DFT-r2SCAN run on MgBi2PbO6 (R3) finished: me* (DOS) = 4.4 m0, Nc at 300 K = 2.3e+20 cm⁻³, energy distance from the lowest conduction band to the next = 2.08 eV, hole effective mass = 3.6 m0, valence band DOS mass = 7.9 m0, effective density of states in the valence band at 300 K = 5.6e+20 cm⁻³
r²SCAN+U run on MnGe2O6 (C2/c) finished: C46 = -11.7 GPa
r²SCAN+rVV10 run on InSnSe2 (R-3m) finished: occupation n_5s per In atom = 1.4, barycentre of the filled part of the In 5s band referenced to the Fermi energy = -4.46 eV, occupation n_5p per In atom = 1.4, occupation n_5s per Sn atom = 1.8, barycentre of the filled part of the Sn 5s band referenced to the Fermi energy = -6.30 eV, occupation n_5p per Sn atom = 1.8
DFT-r2SCAN run on InCdLa2 (Fm-3m) finished: interband imaginary permittivity ε″ at 0.5 eV = 37, interband imaginary permittivity ε″ at 0.75 eV = 49, interband imaginary permittivity ε″ at 1 eV = 38, interband imaginary permittivity ε″ at 1.25 eV = 30, interband imaginary permittivity ε″ at 1.5 eV = 27, interband imaginary permittivity ε″ at 2 eV = 21
DFT-HSE06 run on PuAg2Rb3Cl9 (C2/m) finished: computed direct gap Eg^dir = 0.61 eV
DFT-r2SCAN run on Pd2Rh3Ta3 (Pmmm) finished: average volume of tantalum atoms by Bader partitioning = 13.6 Å3, average volume of rhodium atoms by Bader partitioning = 16.3 Å3, average volume of palladium atoms by Bader partitioning = 16.3 Å3
DFT-r2SCAN run on BiZnZr6 (Pm-3) finished: logarithmic volume derivative of the magnetic moment = -0.19, inverse volume compressibility = 99.8 GPa
DFT-r2SCAN run on NaSb3F10 (P6_3) finished: principal EFG component Vzz at the Na site = 0.69 ×10²¹ V/m², asymmetry parameter of the electric field gradient at Na = 0.00, magnitude of the Na quadrupole coupling constant = 1.73 MHz, highest nuclear quadrupole resonance frequency of sodium = 0.863 MHz, principal EFG component Vzz at the Sb site = -36.1 ×10²¹ V/m², asymmetry parameter of the electric field gradient at Sb = 0.02
DFT-r2SCAN run on RhBiLi4O6 (C2) finished: hull distance = 0.0 meV per atom, cohesive energy = 4.23 eV atom⁻¹, D_calc = 6.05 g/cm³, formation enthalpy with spin-orbit coupling = -1.598 eV atom⁻¹
r²SCAN+U run on Na2BaNpCl8 (P2/m) finished: abs(m_spin) on Np (SOC) = 2.73 Bohr magnetons, total spin magnetic moment with spin-orbit coupling = 2.87 μB per formula unit
DFT-r2SCAN run on Y3AgGa3Ge2 (P-62m) finished: real permittivity ε′ at 633 nm = 6.0, imaginary part of the dielectric function at 633 nm = 23
DFT-r2SCAN run on ZnY5Si2 (I4/mcm) (remark: metallic, and in good metals electrons carry most of the heat) finished: B/G ratio = 1.68, longitudinal sound velocity vL = 4.93 km s⁻¹, shear-wave speed cs = 2.84 km s⁻¹, mean sound speed = 3.15 km s⁻¹, Debye temperature = 321 K, minimum lattice thermal conductivity κ_min = 0.69 W/mK
DFT-r2SCAN run on Pd3Zr2 (I4/mmm) finished: Zr 4d partial density of states at the Fermi level per eV per Zr atom = 0.87, Pd 4d partial density of states at the Fermi level per eV per Pd atom = 0.18
r²SCAN+U+rVV10 run on MoTlCs2Br6 (Fm-3m) finished: hull distance = 27 meV per atom, D_calc = 4.71 g/cm³, formation enthalpy with spin-orbit coupling = -1.377 eV atom⁻¹
r²SCAN+U run on Sr2Mn2CmO7 (I4mm) finished: Cm local moment mCm = -6.35 Bohr magnetons
DFT-r2SCAN run on BiIn2La5 (I4/mcm) finished: Fermi-level DOS including spin-orbit effects = 0.89 per eV per atom
DFT-r2SCAN run on ordered Ba0.5Sr0.5Mg (P4/mmm) finished: average net Bader charge per Ba atom = 0.90 e, average net Bader charge per Sr atom = 1.13 e, average net Bader charge per Mg atom = -1.01 e
r²SCAN+rVV10 shifted to the HSE06 gap run on GdIBr (Pm) finished: computed energy difference ΔE (absorption onset minus band gap) = 0.01 eV, direct absorption edge (α = 10 μm⁻¹) = 1.28 eV, direct optical absorption coefficient α at λ = 589 nm = 15 per μm, limiting efficiency of a 0.5-micrometre-thick solar cell based on the direct absorption spectrum = 33.0 %
DFT-r2SCAN run on BaZrV2O8 (C2/m) finished: effective electron mass in the b direction = 0.77 m0, electron effective mass perpendicular to the bc plane = 1.1 m0, electron effective mass along c = 3.7 m0
r²SCAN+rVV10 run on K2PtCl6 (I4/m) finished: me* (DOS) = 1.4 m0, Nc at 300 K = 4e+19 cm⁻³, energy distance from the lowest conduction band to the next = 0.90 eV, hole effective mass = 2.6 m0, valence band DOS mass = 8.6 m0, effective density of states in the valence band at 300 K = 6.3e+20 cm⁻³
r²SCAN+rVV10 run on TiMnTe3 (R-3) finished: occupation n_3d per Mn atom = 5.4, barycentre of the filled part of the Mn 3d band referenced to the Fermi energy = -3.66 eV, occupation n_3d per Ti atom = 2.8, barycentre of the filled part of the Ti 3d band referenced to the Fermi energy = -2.55 eV, occupation n_5s per Te atom = 1.8, barycentre of the filled part of the Te 5s band referenced to the Fermi energy = -11.52 eV
DFT-r2SCAN run on TiMoN2 (P4/mmm) finished: real permittivity ε′ at 633 nm = -18, imaginary part of the dielectric function at 633 nm = 14
DFT-r2SCAN run on PuNiTlS3 (Cmcm) finished: charge-current spin polarization Pj = 100 %
DFT-r2SCAN run on Mg2Pt3Ge2 (R3m) finished: average net Bader charge per Mg atom = 1.64 e, average net Bader charge per Pt atom = -1.28 e, average net Bader charge per Ge atom = 0.28 e